Crystal	Symmetry	System	Method	Remark	Result
(001)-oriented ZnInAlSe$_4$ surface	I$\bar{4}$	-	r2SCAN+rVV10	-	depth of the valence band maximum below the vacuum level in semilocal DFT 5.92 eV; CBM depth below vacuum (semi-local functional) 4.05 eV
(110)-oriented TlSe-type In$_{0.5}$Ga$_{0.5}$Te surface	-	different surface termination	r2SCAN+rVV10	-	γ$_{surf}$ 0.50 J/m²
ThPt$_5$	P6/mmm	-	r2SCAN+rVV10	-	average volume per atom 18.2 Å³/atom
Nb$_2$WO$_6$(SeO$_3$)$_2$	C2	-	HSE06+D3	-	calculated VBM–CBM gap 4.69 eV
(112)-oriented HoCuP$_2$ surface	P4/nmm	-	RPBE	on (112), nearest to Ho and P	RPBE activation energy for NH$_3$ dissociation from the gas phase 0.39 eV; RPBE activation energy for NH$_3$* dissociation 1.19 eV; RPBE energy of the NH$_3$ dissociation transition state relative to the gas-phase molecule and clean surface 0.39 eV; E$_{ads}$(dissociated NH$_3$, adjacent fragments, RPBE) 0.29 eV
SnGeS2	P21/m	(100) surface	r2SCAN+rVV10	-	depth of the valence band maximum below the vacuum level in semilocal DFT 4.42 eV; CBM depth below vacuum (semi-local functional) 3.49 eV
Cs$_2$PtI$_4$	P4/mmm	-	r2SCAN+rVV10	-	average volume per atom 48.7 Å³/atom
Ca$_3$InP$_3$	Pnma	-	r2SCAN	-	electronic dielectric permittivity ε$_{el}$ (r2SCAN meta-GGA) 8.28
CsTi$_2$Se$_4$	R$\bar{3}$m	-	PBE	-	enthalpy of formation -1.25 eV atom⁻¹
C: diamond with 3 C removed, in charge state −1, structure 73b1e7	-	-	PBEsol	-	ΔE vs. initial structure 0.00 eV
LiBeN	P4/nmm	-	r2SCAN	-	calculated VBM–CBM gap 4.47 eV
sulvanite-type Cu3TaSe4	P-43m	-	r2SCAN	-	magnetic moment 0.00 μB per atom